Computed values

formula & symmetry & functional & lowest optical phonon at the zone centre (negative if imaginary) [cm⁻¹] \\
\hline
WSiC$_{2}$ & No. 115 & SevenNet-0 (machine-learned potential) & 152.1 \\